Formula; Space group; Case; Method; Remark; Result
AgAlS₂; #160; -; DFT-LDA; doubtful: it includes the strain energy of another functional's geometry; formation energy -0.78 eV/atom
Cu₂CdGeSe₃Te; #8; +1% uniaxial strain parallel to [010]; MACE-MPA-0 (machine-learned potential); -; volume 25.4 Å³/atom
AlB₂PAs₂; #44; -; TASK; -; hole mass (harmonic mean over directions) 0.244 m_e
Ni3In; Pm-3m; +1.2% uniaxial strain along [001]; WC; -; "density of states within about 0.2 eV of the Fermi level 1.031 states/eV per atom; mean Fermi velocity 2.306 10⁵ m/s; spin polarisation near the Fermi level -47.61 %; largest spin moment on one atom 0.258 μB"